Simulation summary

We ran r2SCAN+rVV10 on a surface N atom (bonded to 2 H and 2 Si; donating 2 H bonds to N; 1.4 Å below the adsorbate-free surface's top heavy atom) beside the adsorbed product of the step N-H* + WF6 → N-WF5* + HF on β-Si3N4(0001) with 6.0 NH2 and 6.0 NH per nm² (coverage 0.67 per nm²) (remark: the product may have lower forms) and found that its N-H bond distance is 1.05 Å, its min. N-Si bond distance is 1.81 Å, its largest bond length d(N–Si) is 1.83 Å and its shortest donated H···N hydrogen-bond length is 1.79 Å.